| Crystal | Symmetry | Case | measured | Theory | Remark | Result |
|---|---|---|---|---|---|---|
| Co1 Cr2 Rh4 V1 | I4/mmm | - | - | SevenNet-0 (machine-learned potential) | - | heat of formation -0.12 eV per atom |
| cotunnite HfO2 | Pnma | (010) surface, 8.2 Å film | bulk HfO2 (phase not stated): band gap 5.9 eV | HISS+SOC | - | calculated bandgap 6.29 eV |
| Al4 Co1 Ni2 | R-3m | - | - | MACE-MPA-0 (machine-learned potential) | - | elastic stiffness coefficient c44 82.85 GPa; ν_VRH 0.250; polycrystalline longitudinal sound velocity 7.208 km s⁻¹; polycrystalline transverse sound velocity 4.162 km s⁻¹; θ_D^el 582.6 K |
| Mo1 Pd4 W1 | Pmmn | - | - | r2SCAN | - | volume 14.9 A^3/atom |
| Nb2 Sb2 Ti1 Zr3 | I4mm | - | - | PBEsol | - | heat of formation -0.41 eV per atom |
| Pt1 S3 Se1 Zr1 | P3m1 | - | - | HSE06+D3 | - | cell parameter a 3.629 Å; lattice constant c 11.39 Å |
| Pb2SeTe | C2/m | - | - | HSE06 | - | calculated energy separation between the highest filled and lowest empty states 0.992 eV |
| Be1 Cd1 Hg1 Te3 | Cm | (010) slab, 4.3 Å thick layer | - | PET-MAD-S 1.6 (machine-learned potential) | - | surface energy 0.21 J/m2 |
| Hf2 S1 | P6₃/mmc | - | - | PBEsol | - | D(E) averaged from about 0.2 eV below to about 0.2 eV above E_F 0.415 states/eV per atom |
| O6 Pb1 Sn1 Ti2 | I4mm | - | - | WC | doubtful | CBM effective mass 1.03 mₑ |
| KTlCl2 | R3m | - | - | r2SCAN | - | heat of formation -1.69 eV per atom |
| Ga2 Hf2 W1 | P4/mbm | - | - | r2SCAN | - | cell parameter a 6.892 Å; lattice constant c 3.658 Å |
| Al2 Ir1 Mg4 Pt1 | P-6m2 | (11-20) slab, 8.6 Å thick layer | - | SG4 | - | calculated bandgap 0.00 eV |
| NiO | Fm-3m | Br substituting for O, 1 in 16 | - | SOGGA | not the ground state | M_tot per cell 23.06 Bohr magnetons; largest atomic spin magnetic moment 1.464 Bohr magnetons |
| 1T-TiS2 | P-3m1 | sheet, 3 layers | - | rev-vdW-DF2 | - | work function Φ 6.00 eV |
| Al1 Cu2 Ir1 Sc4 | R-3m | (10-10) slab, 6.6 Å thick layer | - | PBEsol | - | surface energy 1.70 J/m2 |
| Ga1 Sb1 | - | (100) film, ~14 Å thick | - | HSE06 | - | calculated bandgap 0.00 eV |
| Au2 Cu2 Pd1 Zn2 | C2/m | (001) slab, 18.8 Å thick layer | - | r2SCAN | - | calculated bandgap 0.00 eV |
| Pt2NiCu3 | I41/amd | (001) surface, 16.5 Å film | - | r²SCAN+rVV10 | - | surface energy 2.28 J/m2 |
| Ti2Rh9Cu | P4/mmm | neutral Rh vacancy (site 1 of 4), 48-atom cell, from the pure elements | - | r2SCAN | - | formation enthalpy 2.04 eV |
| Co3 Ge4 Ru1 Sr2 | C222 | substitutional iridium impurity at the cobalt site (site 2 of 3), substitution level 1/9 | - | PET-OMat-S (machine-learned potential) | - | substitution energy E_sub -0.62 eV |
| CePdAl3 | I4mm | (100) surface, 10.6 Å film | - | r²SCAN+D3(BJ) | - | D(E) averaged from about 0.2 eV below to about 0.2 eV above E_F 1.454 states/eV per atom |
| Cr1 S5 Se1 Ta2 | Cm | - | - | vdW-DF-cx | - | D(E) averaged from about 0.4 eV below to about 0.4 eV above E_F 0.439 states/eV per atom; spin polarization around the Fermi energy -51.20 %; largest atomic spin magnetic moment 1.662 Bohr magnetons |
| Pt1 Sn1 U1 | P-62m | (10-10) slab, 6.3 Å thick layer | - | PBEsol+D3(BJ)-ATM | - | surface energy 2.01 J/m2 |